compound; method; imaginary part of the interband dielectric function at 3 eV; imaginary part of the interband dielectric function at 5 eV
Cr3Si-type Nb3Pt; r²SCAN; 19; 12